First-principles data

Sr$_{3}$Pd$_{4}$Al$_{7}$ (C2/m) was studied in DFT (r2SCAN), where its plasma energy ħω_p equals 3.58 eV, its root-mean-square Fermi velocity equals 4.99 ×10⁵ m/s, its bulk resistivity × electron mean free path equals 21.2 ×10⁻¹⁶ Ω m², its minimum unscreened plasma frequency equals 2.75 eV, its maximum plasma frequency equals 4.28 eV and its product of resistivity and electron mean free path along the most favourable axis equals 15.3 ×10⁻¹⁶ Ω m².
Within DFT (r2SCAN), SrAlSi (P6$_{3}$/mmc) is found to have a plasma energy ħω_p of 3.72 eV, a root-mean-square Fermi velocity of 5.73 ×10⁵ m/s, a bulk resistivity × electron mean free path of 21.0 ×10⁻¹⁶ Ω m², a minimum unscreened plasma frequency of 2.67 eV, a maximum plasma frequency of 4.14 eV and a product of resistivity and electron mean free path along the most favourable axis of 17.1 ×10⁻¹⁶ Ω m².
Within r2SCAN+rVV10, CuZnCr$_{4}$Te$_{8}$ (F-43m) is found to have a plasma energy ħω_p of 2.15 eV, a root-mean-square Fermi velocity of 4.35 ×10⁵ m/s, a bulk resistivity × electron mean free path of 47.4 ×10⁻¹⁶ Ω m² and a spin polarization of the current of 26 %.
Within DFT (r2SCAN), HfNi$_{4}$P$_{2}$ (P4$_{2}$/mnm) is found to have a plasma energy ħω_p of 3.45 eV, a root-mean-square Fermi velocity of 2.60 ×10⁵ m/s, a bulk resistivity × electron mean free path of 12.0 ×10⁻¹⁶ Ω m², a minimum unscreened plasma frequency of 3.38 eV, a maximum plasma frequency of 3.56 eV and a product of resistivity and electron mean free path along the most favourable axis of 11.0 ×10⁻¹⁶ Ω m².